Simulation summary

When ZrSiS(001)/KHgF3(100) is calculated with r2SCAN+rVV10 with HSE06 band edges (remark: this method failed a lab check: a barrier's change between two metals on one substrate), the n-type SBH is -0.01 eV and the p-type SBH is 2.18 eV.
We ran r2SCAN+rVV10 with HSE06 band edges on CoAl(110) on Sr-ended SrHfO3(101) (orthorhombic perovskite structure) and found that its n-type SBH is 2.13 eV.
We ran r2SCAN with HSE06 band edges on ScPd on top of GaAs(100) (remark: this method failed its lab check) and found that its n-type SBH is 0.34 eV and its p-type SBH is 0.88 eV.
We ran r2SCAN with HSE06 band edges on Pt2Ga3 on top of GaN(000-1) (remark: this method failed its lab check) and found that its n-type SBH is 1.02 eV and its p-type SBH is 2.13 eV.